Relaxed structures from a DFT study of Ni at the Σ9 (114)[1-10] symmetric tilt grain boundary in bcc W

They can include metastable forms and reference structures, such as a clean host or a free molecule. Learned potentials proposed many of the starting structures, and made any amorphous part.

A bicrystal and its third vector (NiW135), relaxed in r2SCAN:
136
Lattice="8.9633 0 0 0 9.507 0.0058 0 0.0158 25.9783" pbc="T T T"
W 3.362 2.419 0.056
W 7.843 2.413 0.056
W 1.121 7.172 0.055
W 5.602 7.172 0.055
W 1.122 4.502 0.322
W 5.601 4.502 0.322
W 3.361 9.258 0.329
W 7.843 9.258 0.328
W 1.12 1.885 1.448
W 5.603 1.885 1.448
W 3.361 6.636 1.446
W 7.843 6.637 1.445
W 3.361 4.041 2.119
W 7.843 4.042 2.115
W 1.121 8.794 2.118
W 5.602 8.794 2.118
W 3.361 1.345 2.862
W 7.843 1.346 2.861
W 1.122 6.1 2.863
W 5.601 6.1 2.863
W 1.12 3.478 3.602
W 5.603 3.478 3.602
W 3.361 8.234 3.604
W 7.843 8.232 3.601
W 1.122 0.817 4.366
W 5.601 0.817 4.366
W 3.361 5.57 4.365
W 7.843 5.572 4.361
W 3.361 2.942 5.097
W 7.843 2.94 5.093
W 1.122 7.695 5.093
W 5.601 7.695 5.093
W 3.361 0.305 5.843
W 7.843 0.303 5.841
W 1.121 5.056 5.844
W 5.602 5.056 5.844
W 1.123 2.417 6.598
W 5.6 2.417 6.598
W 3.361 7.175 6.595
W 7.843 7.173 6.591
W 7.843 4.527 7.331
W 1.122 9.287 7.349
W 5.6 9.287 7.349
W 3.361 4.527 7.351
W 3.361 1.898 8.101
W 7.843 1.895 8.083
W 1.12 6.647 8.077
W 5.603 6.647 8.077
W 1.121 4.01 8.824
W 5.602 4.01 8.824
W 3.361 8.773 8.818
W 7.843 8.774 8.808
W 1.13 1.352 9.604
W 5.593 1.352 9.604
W 3.361 6.099 9.578
W 7.843 6.109 9.57
W 7.843 3.499 10.317
W 1.123 8.245 10.329
W 5.6 8.245 10.329
W 3.361 3.48 10.383
W 7.843 0.782 11.018
W 1.124 5.532 11.024
W 5.598 5.532 11.024
W 3.361 0.824 11.116
W 1.137 2.962 11.742
W 5.586 2.962 11.743
W 3.361 7.731 11.713
W 7.843 7.717 11.702
W 7.843 2.386 13.049
Ni 3.362 2.349 13.051
W 3.361 5.012 13.103
W 1.137 7.103 13.051
W 5.586 7.103 13.051
W 1.223 0.349 13.217
W 5.5 0.349 13.217
W 7.843 5.056 13.336
W 1.15 2.879 14.382
W 5.573 2.879 14.382
W 3.362 7.666 14.427
W 7.843 7.663 14.403
W 3.362 0.774 14.992
W 7.843 0.752 15.073
W 1.127 5.486 15.068
W 5.597 5.486 15.068
W 3.362 3.439 15.748
W 7.843 3.44 15.819
W 1.127 8.207 15.802
W 5.596 8.207 15.802
W 1.129 1.306 16.534
W 5.594 1.306 16.534
W 7.843 6.062 16.544
W 3.362 6.053 16.552
W 1.12 3.962 17.299
W 5.603 3.962 17.299
W 3.362 8.72 17.319
W 7.843 8.723 17.313
W 3.362 1.846 18.018
W 7.843 1.843 18.034
W 1.12 6.592 18.038
W 5.603 6.592 18.038
W 3.362 4.478 18.773
W 7.843 4.48 18.792
W 1.121 9.238 18.777
W 5.602 9.238 18.777
W 1.122 2.368 19.533
W 5.602 2.368 19.533
W 3.362 7.121 19.535
W 7.843 7.123 19.536
W 3.362 0.258 20.284
W 7.843 0.257 20.284
W 1.119 5.01 20.281
W 5.604 5.01 20.281
W 3.362 2.891 21.017
W 7.843 2.888 21.019
W 1.12 7.643 21.02
W 5.603 7.643 21.02
W 1.121 0.768 21.757
W 5.602 0.768 21.757
W 3.362 5.523 21.757
W 7.843 5.522 21.76
W 1.12 3.432 22.526
W 5.603 3.432 22.526
W 3.362 8.185 22.522
W 7.843 8.185 22.523
W 3.362 1.297 23.287
W 7.843 1.296 23.288
W 1.121 6.051 23.284
W 5.602 6.051 23.284
W 3.362 4.007 23.966
W 7.843 4.005 23.966
W 1.121 8.759 23.964
W 5.602 8.759 23.964
W 1.122 1.831 24.675
W 5.601 1.831 24.675
W 3.362 6.586 24.676
W 7.843 6.584 24.675

A bicrystal and its third vector (NiW67), relaxed in r2SCAN:
68
Lattice="6.7224 -4.7535 -0.0058 2.2408 4.7535 0.0031 -0.008 0.0208 25.8835" pbc="T T T"
W 5.6 -2.342 0.048
W 3.362 2.416 0.055
W 3.363 -0.252 0.328
W 7.84 -0.255 0.323
W 1.12 1.884 1.446
W 5.603 1.882 1.446
W 1.121 -0.715 2.115
W 5.602 -0.716 2.112
W 5.603 -3.41 2.858
W 3.361 1.344 2.862
W 3.362 -1.277 3.601
W 7.843 -1.278 3.596
W 1.122 0.814 4.363
W 5.602 0.816 4.364
W 5.602 -1.816 5.088
W 3.362 2.94 5.097
W 3.364 0.302 5.845
W 7.841 0.299 5.843
W 3.361 -2.334 6.594
W 7.846 -2.34 6.589
W 1.123 -0.228 7.348
W 5.604 -0.224 7.331
W 5.603 -2.866 8.077
W 3.364 1.89 8.095
W 3.361 -0.74 8.818
W 7.846 -0.75 8.807
W 1.131 1.341 9.595
W 5.595 1.348 9.587
W 5.602 -1.255 10.294
W 3.367 3.484 10.36
W 7.848 0.772 11.017
W 3.371 0.819 11.123
W 3.35 -1.764 11.7
W 7.859 -1.806 11.707
W 5.601 -2.363 13.002
W 1.204 0.353 13.046
Ni 3.352 2.414 13.008
W 5.491 0.392 13.168
W 7.853 -1.861 14.315
W 3.33 -1.84 14.313
W 3.351 0.779 14.898
W 7.833 0.745 14.984
W 5.583 -1.286 15.72
W 3.352 3.456 15.666
W 1.114 1.312 16.441
W 5.581 1.314 16.448
W 3.346 -0.779 17.207
W 7.83 -0.781 17.21
W 5.588 -2.904 17.938
W 3.347 1.852 17.931
W 1.107 -0.264 18.674
W 5.587 -0.258 18.685
W 7.828 -2.375 19.433
W 5.586 2.382 19.437
W 3.348 0.27 20.184
W 7.824 0.267 20.186
W 5.586 -1.854 20.918
W 3.346 2.903 20.921
W 1.106 0.779 21.661
W 5.585 0.78 21.662
W 3.346 -1.311 22.423
W 7.826 -1.311 22.423
W 5.587 -3.447 23.187
W 3.345 1.308 23.189
W 1.104 -0.738 23.866
W 5.586 -0.738 23.866
W 1.104 1.841 24.579
W 5.585 1.842 24.579
